Calculated properties

[HISS+SOC] hexagonal ScRuSi, (10-10) facet, 11.9 Å thick: WF = 4.06 eV
[DFT-PBEsol] monoclinic SrPt2InSb (P2_1/m, no. 11), (010) facet, 9.0 Å thick (remark: doubtful: the cells may differ in a second way, such as a distortion that only some of them made, so their differences needn't come from the stated change): WF = 3.83 eV